[ωB97M-V//ωB97X-D3(BJ)] gaseous Bi(SiH3)3, name: tris(silyl)bismuth: Bi(6p) character of the hole left by vertical ionisation = 57 %, Si(3p) character of the hole left by vertical ionisation = 17 %, H(1s) character of the hole left by vertical ionisation = 12 %, Bi(6s) character of the hole left by vertical ionisation = 10 %, RMS radius of the orbital vacated by vertical ionization = 2.1 Å